Relaxed structures from a DFT study of Al on Si's site at the Si core of the 90° Shockley partial in SiC (F-43m)

They can include metastable forms and reference structures, such as a clean host or a free molecule. Learned potentials proposed many of the starting structures, and made any amorphous part.

The defect in the dipole's cell (AlC288Si287, net moment 1 μB), relaxed in r2SCAN:
576
Lattice="15.0888 -15.1411 0.0158 16.9147 15.1411 -0.0209 0 0 12.3218" pbc="T T T"
Si 17.46 -12.285 0.013
C 12.055 -10.417 0.012
C 17.395 -10.398 0.008
Si 13.837 -9.78 0.011
C 8.443 -7.883 0.019
C 13.824 -7.884 0.008
Si 15.608 -7.256 0.006
Si 10.241 -7.243 0.006
C 15.645 -5.364 0.005
C 20.927 -5.379 0.005
Si 22.7 -4.786 0.022
Si 6.603 -4.697 0.015
Si 17.432 -4.735 0.003
C 22.753 -2.9 0.023
C 27.847 -2.918 0.008
C 6.531 -2.809 0.011
C 17.538 -2.845 0
Si 2.881 -2.195 0.012
Si 14.03 -2.201 0.001
C 2.624 -0.308 0.032
C 14.283 -0.315 0.002
Si 0.816 0.321 0.005
Si 6.079 0.367 0.003
Si 10.969 0.491 0.05
C 16.272 2.21 -0.003
C 27.269 2.156 0.006
Si 18.077 2.842 -0.006
Si 29.045 2.828 -0.005
Si 12.812 2.893 -0.004
C 18.151 4.733 0
C 23.548 4.681 0.029
C 12.858 4.758 0.003
Si 25.351 5.33 0.006
Si 14.624 5.374 0.001
Si 19.949 5.354 0.005
C 9.34 7.243 -0.003
C 14.634 7.252 0.005
C 19.966 7.252 0.003
Si 11.103 7.851 0.019
Si 16.399 7.886 0
Si 21.756 7.887 0.008
C 11.082 9.714 0.047
C 16.364 9.773 -0.004
C 21.732 9.788 -0.002
Si 12.828 10.354 0.006
Si 18.129 10.409 -0.006
C 18.035 12.298 -0.014
Si 14.472 12.906 -0.017
Si 23.544 2.756 0.065
Si 24.524 -2.324 0.17
C 25.057 -0.501 0.606
C 26.591 -0.494 1.316
Al 8.668 0.482 1.294
C 13.054 -12.937 1.547
C 14.739 -10.407 1.55
C 20.032 -10.366 1.531
Si 16.507 -9.772 1.548
C 11.13 -7.889 1.549
C 16.491 -7.885 1.546
C 21.775 -7.878 1.538
Si 12.93 -7.256 1.549
Si 18.262 -7.251 1.544
Si 23.546 -7.292 1.55
C 12.966 -5.354 1.548
C 18.292 -5.369 1.543
Si 20.067 -4.753 1.545
Si 9.365 -4.665 1.514
Si 14.772 -4.732 1.545
C 20.15 -2.868 1.539
C 14.877 -2.838 1.546
C 9.405 -2.737 1.457
Si 11.313 -2.164 1.523
Si 16.695 -2.206 1.538
C 22.172 -0.382 1.488
C 16.932 -0.319 1.524
Si 13.475 0.336 1.548
Si 18.759 0.311 1.497
Si 30.176 0.31 1.512
C 3.264 2.229 1.534
C 13.633 2.22 1.537
C 18.957 2.199 1.527
C 8.428 2.385 1.492
Si 15.418 2.85 1.538
Si 20.793 2.804 1.533
Si 4.987 2.905 1.518
Si 10.175 2.939 1.537
C 15.49 4.735 1.541
C 20.845 4.708 1.543
C 26.244 4.665 1.54
C 10.221 4.793 1.537
Si 6.697 5.406 1.51
Si 11.984 5.38 1.545
Si 17.272 5.367 1.54
C 17.289 7.258 1.541
Si 13.747 7.872 1.547
Si 19.071 7.891 1.541
C 13.715 9.749 1.548
C 19.043 9.787 1.537
Si 15.464 10.394 1.537
Si 20.824 10.431 1.537
C 15.373 12.28 1.524
Si 17.112 12.93 1.524
C 16.891 14.82 1.519
Si 14.816 -12.297 1.551
Si 11.132 -9.806 1.553
Si 7.545 -7.233 1.561
C 23.542 -5.444 1.558
C 7.55 -5.302 1.551
Si 25.292 -4.838 1.625
C 3.831 -2.811 1.557
Si 21.925 -2.272 1.553
Si 26.966 -2.33 1.555
Si 5.622 -2.147 1.571
C 5.363 -0.255 1.606
C 11.687 -0.293 1.569
Si 3.493 0.345 1.561
Si 26.269 2.726 1.553
Si 22.653 5.327 1.568
C 11.989 7.243 1.556
C 22.667 7.25 1.551
C 25.264 -2.995 1.715
C 24.383 2.106 1.657
Si 23.92 0.231 1.869
C 9.12 -0.325 3.021
C 29.28 -0.337 3.011
Si 21.34 0.268 3.017
Si 27.403 0.263 2.964
Si 7.575 2.969 3.027
C 15.717 -12.927 3.089
Si 17.467 -12.287 3.093
C 12.051 -10.424 3.09
C 17.396 -10.403 3.087
Si 13.835 -9.784 3.088
Si 19.15 -9.76 3.082
C 8.442 -7.887 3.098
C 13.824 -7.889 3.086
C 19.132 -7.887 3.083
Si 15.608 -7.257 3.085
Si 20.895 -7.272 3.081
Si 10.237 -7.235 3.086
C 15.646 -5.367 3.083
C 20.903 -5.414 3.085
C 10.257 -5.308 3.075
Si 22.669 -4.845 3.091
Si 12.078 -4.706 3.086
Si 17.432 -4.736 3.082
Si 6.654 -4.641 3.098
C 22.676 -3.019 3.089
C 27.85 -2.904 3.102
C 12.158 -2.804 3.09
C 17.535 -2.848 3.078
C 6.65 -2.675 3.1
Si 2.872 -2.198 3.09
Si 14.017 -2.195 3.085
Si 19.325 -2.224 3.076
Si 8.61 -2.117 3.05
C 2.632 -0.307 3.084
C 14.274 -0.309 3.098
C 19.545 -0.335 3.054
Si 0.828 0.322 3.07
Si 10.844 0.344 3.115
Si 16.094 0.324 3.077
C 11.008 2.234 3.067
C 16.278 2.211 3.074
C 21.657 2.156 3.096
C 27.244 2.162 3.065
C 5.821 2.357 3.075
Si 18.083 2.84 3.071
Si 29.034 2.817 3.061
Si 12.78 2.854 3.079
C 12.843 4.734 3.083
C 18.156 4.734 3.077
C 23.545 4.68 3.129
C 7.572 4.821 3.056
Si 25.352 5.326 3.088
Si 9.339 5.402 3.074
Si 14.615 5.362 3.082
Si 19.955 5.357 3.082
C 14.628 7.244 3.085
C 9.338 7.255 3.082
C 19.976 7.263 3.081
Si 11.107 7.848 3.101
Si 16.396 7.882 3.081
Si 21.771 7.904 3.086
C 11.092 9.7 3.129
C 16.361 9.769 3.077
C 21.763 9.827 3.078
Si 12.828 10.358 3.094
Si 18.126 10.406 3.075
C 18.029 12.296 3.065
Si 14.467 12.916 3.056
Si 6.022 0.51 3.221
Si 23.532 2.756 3.186
Si 24.357 -2.348 3.267
C 23.845 -0.514 3.731
Si 8.113 0.508 4.292
C 22.304 -0.502 4.403
C 26.735 -0.382 4.548
C 13.039 -12.94 4.623
Si 14.809 -12.302 4.628
C 14.735 -10.411 4.629
C 20.027 -10.36 4.634
Si 11.15 -9.784 4.631
Si 16.504 -9.775 4.627
C 11.141 -7.877 4.625
C 16.488 -7.888 4.626
C 21.775 -7.872 4.625
Si 12.935 -7.251 4.625
Si 18.258 -7.255 4.622
Si 23.546 -7.282 4.638
Si 7.543 -7.236 4.639
C 12.972 -5.354 4.621
C 18.287 -5.375 4.623
C 23.544 -5.427 4.644
C 7.55 -5.308 4.637
Si 20.06 -4.765 4.622
Si 9.367 -4.676 4.634
Si 14.775 -4.731 4.622
C 20.135 -2.892 4.619
C 3.809 -2.833 4.626
C 9.406 -2.761 4.64
C 14.883 -2.841 4.619
Si 21.907 -2.329 4.611
Si 26.961 -2.273 4.632
Si 16.696 -2.205 4.617
Si 5.578 -2.148 4.631
C 16.932 -0.319 4.613
Si 3.422 0.335 4.647
Si 13.437 0.338 4.648
Si 18.739 0.315 4.598
Si 30.155 0.308 4.57
C 3.253 2.229 4.624
C 13.635 2.22 4.619
C 18.945 2.204 4.614
C 8.433 2.325 4.562
Si 15.42 2.847 4.616
Si 20.773 2.819 4.62
Si 26.34 2.805 4.638
Si 4.976 2.912 4.624
Si 10.189 2.904 4.603
C 15.492 4.734 4.62
C 20.838 4.719 4.627
C 26.279 4.709 4.623
C 10.213 4.77 4.61
Si 22.646 5.339 4.65
Si 6.694 5.41 4.6
Si 11.981 5.371 4.626
Si 17.273 5.365 4.619
C 11.986 7.236 4.638
C 17.289 7.255 4.62
C 22.663 7.256 4.632
Si 13.747 7.867 4.627
Si 19.069 7.886 4.621
C 13.717 9.741 4.628
C 19.037 9.779 4.615
Si 15.463 10.396 4.616
Si 20.816 10.421 4.616
C 15.371 12.285 4.602
Si 17.112 12.931 4.602
C 16.892 14.823 4.583
Si 25.301 -4.826 4.683
C 25.279 -2.974 4.74
Si 11.294 -2.157 4.653
C 5.167 -0.283 4.682
C 11.597 -0.272 4.697
C 24.557 2.14 4.742
Si 24.989 0.258 4.954
C 7.811 -0.288 5.989
Si 21.513 0.259 6.047
Si 8.319 -2.144 6.104
C 19.632 -0.337 6.099
C 29.363 -0.341 6.126
Si 16.096 0.323 6.149
Si 27.569 0.262 6.082
C 21.689 2.157 6.137
C 5.87 2.257 6.149
Si 7.584 2.938 6.109
C 7.575 4.794 6.132
Si 9.341 5.389 6.148
C 18.032 12.297 6.147
Si 14.472 12.906 6.144
C 15.708 -12.928 6.171
Si 17.456 -12.285 6.173
C 12.055 -10.418 6.172
C 17.393 -10.397 6.169
Si 13.837 -9.781 6.171
Si 19.145 -9.74 6.164
C 8.443 -7.885 6.18
C 13.824 -7.885 6.167
C 19.135 -7.867 6.164
Si 15.608 -7.256 6.166
Si 10.243 -7.247 6.168
Si 20.904 -7.25 6.164
C 15.645 -5.364 6.164
C 20.926 -5.377 6.167
C 10.276 -5.339 6.157
Si 22.7 -4.785 6.183
Si 6.601 -4.698 6.175
Si 12.092 -4.72 6.163
Si 17.432 -4.734 6.162
C 22.753 -2.9 6.184
C 27.847 -2.917 6.168
C 6.524 -2.807 6.172
C 12.199 -2.828 6.16
C 17.538 -2.844 6.158
Si 2.876 -2.196 6.174
Si 14.035 -2.199 6.161
Si 19.336 -2.22 6.151
C 2.615 -0.309 6.192
C 14.302 -0.316 6.16
Si 0.811 0.32 6.165
Si 6.044 0.361 6.187
C 16.278 2.211 6.157
C 27.268 2.156 6.167
C 11.072 2.348 6.154
Si 18.079 2.843 6.154
Si 23.544 2.755 6.226
Si 29.045 2.827 6.155
Si 12.823 2.899 6.159
C 18.152 4.733 6.161
C 23.548 4.681 6.19
C 12.866 4.765 6.165
Si 25.352 5.329 6.167
Si 14.628 5.378 6.163
Si 19.949 5.354 6.166
C 9.339 7.243 6.158
C 14.636 7.255 6.166
C 19.966 7.252 6.164
Si 11.103 7.852 6.18
Si 16.4 7.887 6.161
Si 21.756 7.886 6.169
C 11.082 9.715 6.208
C 16.364 9.774 6.157
C 21.731 9.787 6.159
Si 12.828 10.354 6.166
Si 18.128 10.408 6.155
Si 24.524 -2.324 6.331
Si 10.917 0.501 6.291
C 25.057 -0.5 6.767
Si 8.816 0.507 7.328
C 26.592 -0.494 7.477
C 9.414 -2.737 7.615
C 22.171 -0.381 7.649
C 8.447 2.32 7.631
C 13.053 -12.937 7.709
Si 14.814 -12.297 7.712
C 14.738 -10.407 7.711
C 20.027 -10.364 7.692
Si 11.132 -9.808 7.715
Si 16.505 -9.772 7.709
C 11.132 -7.892 7.71
C 16.49 -7.884 7.707
C 21.774 -7.878 7.699
Si 12.931 -7.258 7.709
Si 23.545 -7.292 7.711
Si 7.546 -7.233 7.722
Si 18.26 -7.249 7.705
C 12.969 -5.357 7.707
C 18.291 -5.367 7.704
C 23.542 -5.444 7.719
C 7.552 -5.3 7.711
Si 20.066 -4.751 7.706
Si 9.37 -4.666 7.672
Si 14.773 -4.732 7.706
C 20.148 -2.867 7.699
C 3.825 -2.815 7.718
C 14.882 -2.839 7.705
Si 21.924 -2.272 7.714
Si 26.966 -2.33 7.716
Si 11.34 -2.155 7.683
Si 16.698 -2.204 7.698
Si 5.609 -2.144 7.732
C 11.764 -0.302 7.738
C 16.941 -0.318 7.683
Si 3.477 0.343 7.726
Si 13.506 0.328 7.711
Si 18.763 0.311 7.657
Si 30.175 0.31 7.673
C 3.257 2.229 7.695
C 13.648 2.219 7.699
C 18.96 2.2 7.688
Si 26.27 2.725 7.714
Si 20.794 2.805 7.694
Si 4.978 2.907 7.678
Si 10.198 2.948 7.684
Si 15.425 2.85 7.699
C 15.495 4.737 7.702
C 20.846 4.709 7.704
C 26.244 4.664 7.701
C 10.218 4.796 7.699
Si 22.654 5.328 7.729
Si 6.693 5.406 7.67
Si 11.987 5.381 7.704
Si 17.274 5.368 7.701
C 11.988 7.244 7.717
C 17.29 7.259 7.702
C 22.667 7.251 7.712
Si 13.747 7.873 7.707
Si 19.071 7.891 7.702
C 13.714 9.749 7.71
C 19.041 9.786 7.698
Si 15.463 10.395 7.698
Si 20.822 10.43 7.698
C 15.372 12.28 7.686
Si 17.111 12.929 7.686
C 16.889 14.82 7.681
Si 25.292 -4.838 7.786
C 5.324 -0.258 7.775
C 24.383 2.106 7.818
C 25.264 -2.995 7.876
Si 23.92 0.232 8.03
C 9.107 -0.278 9.047
Si 27.403 0.263 9.125
C 17.394 -10.402 9.249
Si 13.835 -9.784 9.25
Si 19.148 -9.759 9.243
C 13.824 -7.889 9.248
C 19.13 -7.886 9.244
Si 15.608 -7.257 9.247
Si 20.893 -7.27 9.241
Si 10.238 -7.236 9.246
C 15.646 -5.367 9.245
C 20.902 -5.413 9.245
C 10.26 -5.309 9.233
Si 12.083 -4.71 9.245
Si 17.431 -4.735 9.244
C 22.676 -3.019 9.25
C 12.171 -2.812 9.25
C 17.535 -2.847 9.24
Si 14.028 -2.195 9.246
Si 19.326 -2.222 9.238
Si 8.607 -2.105 9.185
C 19.546 -0.334 9.217
C 29.28 -0.337 9.173
Si 0.824 0.322 9.234
Si 10.874 0.347 9.231
Si 16.111 0.323 9.241
Si 21.34 0.269 9.179
C 11.015 2.237 9.217
C 16.284 2.212 9.237
C 27.244 2.162 9.227
C 5.817 2.356 9.227
Si 18.086 2.841 9.233
Si 29.034 2.817 9.223
Si 12.788 2.856 9.232
Si 7.572 2.952 9.177
C 12.845 4.735 9.243
C 18.158 4.735 9.239
C 7.576 4.806 9.203
Si 25.352 5.326 9.249
Si 9.339 5.401 9.233
Si 14.617 5.363 9.241
Si 19.956 5.358 9.243
C 14.629 7.244 9.245
C 9.337 7.254 9.243
C 19.977 7.264 9.242
Si 16.396 7.882 9.242
Si 21.772 7.905 9.247
C 16.361 9.769 9.238
C 21.764 9.829 9.238
Si 18.125 10.406 9.236
C 18.028 12.295 9.227
Si 14.467 12.915 9.218
C 15.715 -12.927 9.252
Si 17.464 -12.286 9.255
C 12.051 -10.425 9.252
C 8.443 -7.886 9.259
Si 22.669 -4.845 9.253
Si 6.655 -4.638 9.256
C 27.849 -2.904 9.264
C 6.651 -2.669 9.255
Si 2.87 -2.198 9.252
C 2.625 -0.307 9.252
C 14.308 -0.311 9.261
C 21.657 2.157 9.257
Si 23.533 2.756 9.347
C 23.546 4.68 9.29
Si 11.106 7.847 9.262
C 11.091 9.699 9.29
Si 12.827 10.357 9.255
Si 24.357 -2.348 9.428
Si 6.017 0.506 9.364
C 23.845 -0.514 9.892
Si 8.116 0.513 10.39
C 22.305 -0.502 10.565
C 26.735 -0.382 10.709
Si 30.155 0.308 10.733
C 8.43 2.326 10.709
Si 10.179 2.904 10.747
C 16.891 14.823 10.747
C 13.039 -12.94 10.785
Si 14.81 -12.302 10.79
C 14.735 -10.411 10.791
C 20.028 -10.361 10.792
Si 11.15 -9.784 10.792
Si 16.504 -9.775 10.789
C 11.141 -7.876 10.786
C 16.488 -7.888 10.788
C 21.776 -7.875 10.781
Si 12.936 -7.251 10.787
Si 18.258 -7.255 10.784
Si 23.546 -7.282 10.799
Si 7.545 -7.233 10.799
C 12.972 -5.354 10.783
C 18.287 -5.375 10.785
C 23.544 -5.427 10.805
C 7.552 -5.303 10.796
Si 20.06 -4.766 10.784
Si 25.301 -4.827 10.845
Si 9.369 -4.669 10.784
Si 14.775 -4.732 10.785
C 20.135 -2.891 10.781
C 3.814 -2.83 10.786
C 14.884 -2.841 10.784
C 9.414 -2.744 10.777
Si 21.907 -2.328 10.772
Si 26.961 -2.273 10.793
Si 11.302 -2.169 10.801
Si 16.698 -2.205 10.781
Si 5.586 -2.144 10.794
C 5.178 -0.279 10.839
C 11.609 -0.283 10.816
C 16.936 -0.319 10.781
Si 3.427 0.338 10.808
Si 13.458 0.338 10.791
Si 18.741 0.315 10.764
C 3.255 2.23 10.784
C 13.631 2.22 10.779
C 18.946 2.205 10.778
Si 15.421 2.848 10.776
Si 20.774 2.819 10.782
Si 26.34 2.805 10.799
Si 4.979 2.912 10.781
C 15.491 4.734 10.781
C 20.838 4.72 10.788
C 26.279 4.709 10.784
C 10.213 4.767 10.768
Si 22.647 5.34 10.811
Si 6.696 5.406 10.754
Si 11.979 5.37 10.784
Si 17.273 5.365 10.78
C 11.986 7.235 10.798
C 17.289 7.255 10.781
C 22.665 7.258 10.792
Si 13.746 7.866 10.787
Si 19.07 7.886 10.781
C 13.717 9.74 10.789
C 19.039 9.78 10.775
Si 15.463 10.395 10.777
Si 20.818 10.423 10.776
C 15.371 12.285 10.764
Si 17.112 12.931 10.764
C 25.279 -2.975 10.901
C 24.557 2.141 10.903
Si 24.989 0.258 11.115
C 7.865 -0.319 12.046
Si 8.329 -2.14 12.245
Si 21.513 0.259 12.209
Si 27.568 0.262 12.243
C 15.711 -12.928 12.333
Si 19.148 -9.742 12.325
C 19.137 -7.868 12.325
Si 20.906 -7.252 12.323
C 10.272 -5.331 12.316
Si 12.089 -4.719 12.324
C 12.191 -2.824 12.322
Si 19.337 -2.221 12.313
C 19.633 -0.338 12.263
C 29.362 -0.341 12.288
Si 16.089 0.322 12.313
C 21.689 2.157 12.299
C 5.876 2.259 12.304
C 11.041 2.329 12.31
Si 7.59 2.943 12.275
C 7.574 4.801 12.285
Si 9.341 5.388 12.309
